Q: What does RPBE on rescaled r²SCAN geometries give for a single S atom inserted into amorphous MoN (not ZPE-corrected, mean across cells) (remark: not checked against measurements; a most stable site has a host atom moved to another place, and a lower one may have been missed; an unconverged hop may be higher; leaves out a cell with no converged saddle; for H in metallic glasses such barriers are mostly above the measured ones; a learned potential made the glass)?
A: The activation barrier for diffusion is 3.31 eV.

Q: What does RPBE on rescaled r²SCAN geometries give for a single B atom inserted into amorphous Ti₆₀Ni₄₀ (in one cell, at the highest saddle of the easiest endless path, with nearby atoms Ni 1.88, Ni 1.93, Ti 2.17, Ti 2.23, Ti 2.25, Ti 2.41 Å away, without zero-point energy) (remark: not checked against measurements; a most stable site has a host atom moved to another place, and a lower one may have been missed; the chain of hops may not join up in DFT; a learned potential made the glass)?
A: The activation barrier for diffusion is 1.90 eV.

Q: What does RPBE on rescaled r²SCAN geometries give for a single S atom inserted into amorphous TiN (not ZPE-corrected, mean across cells) (remark: not checked against measurements; a site's energy may be too low, if the glass itself settled; a most stable site has a host atom moved to another place, and a lower one may have been missed; an unconverged hop may be higher; one hop may have a higher saddle; for H in metallic glasses such barriers are mostly above the measured ones; a learned potential made the glass)?
A: The activation barrier for diffusion is 4.53 eV.

Q: What does PBEsol on rescaled r²SCAN geometries give for a single S atom inserted into amorphous Ti₃₅Al₁₅N₅₀ (not ZPE-corrected, mean across cells) (remark: not checked against measurements; a site's energy may be too low, if the glass itself settled; the glass itself settled at a saddle, which makes this unsure; a most stable site has a host atom moved to another place, and a lower one may have been missed; an unconverged hop may be higher; the glass itself settled at a site, which makes this unsure; one hop may have a higher saddle; for H in metallic glasses such barriers are mostly above the measured ones; a learned potential made the glass)?
A: The activation barrier for diffusion is 4.41 eV.

Task: estimate the RPBE on rescaled r²SCAN geometries result for a single F atom inserted into amorphous Ti₄₇N₃₃O₂₀ (not ZPE-corrected, mean across cells) (remark: not checked against measurements; a site's energy may be too low, if the glass itself settled; a most stable site has a host atom moved to another place, and a lower one may have been missed; the glass itself settled at a site, which makes this unsure; the glass itself settled at a saddle, which makes this unsure; a cell of the glass isn't fully settled; the settled glass's own saddles weren't calculated, which makes the barrier unsure; for H in metallic glasses such barriers are mostly above the measured ones; a learned potential made the glass).
Answer: activation barrier for diffusion 2.45 eV

Task: estimate the PBEsol on rescaled r²SCAN geometries result for an extra Cl atom in amorphous Ti35Al15N50 (in one cell, at the highest saddle of the easiest endless path, with nearby atoms Al 2.14, Ti 2.32, Ti 2.36, Ti 2.63 Å away, without zero-point energy) (remark: not checked against measurements; the glass itself settled at a site, which makes this unsure; the glass itself settled at a saddle, which makes this unsure; a cell of the glass isn't fully settled; the settled glass's own saddles weren't calculated, which makes the barrier unsure; a most stable site has a host atom moved to another place, and a lower one may have been missed; one hop may have a higher saddle; an unconverged hop may be higher; for H in metallic glasses such barriers are mostly above the measured ones; a learned potential made the glass).
Answer: activation barrier for diffusion 3.91 eV

Q: What does RPBE on rescaled r²SCAN geometries give for a single F atom inserted into amorphous TaC (not ZPE-corrected, mean across cells) (remark: not checked against measurements; a site's energy may be too low, if the glass itself settled; a most stable site has a host atom moved to another place, and a lower one may have been missed; an unconverged hop may be higher; leaves out a cell with no converged saddle; for H in metallic glasses such barriers are mostly above the measured ones; a learned potential made the glass)?
A: The activation barrier for diffusion is 3.13 eV.

Task: estimate the r2SCAN meta-GGA result for a single O atom inserted into amorphous Ru₈₀P₂₀ (not ZPE-corrected, mean across cells) (remark: not checked against measurements; a most stable site has a host atom moved to another place, and a lower one may have been missed; for H in metallic glasses such barriers are mostly above the measured ones; a learned potential made the glass).
Answer: activation barrier for diffusion 1.47 eV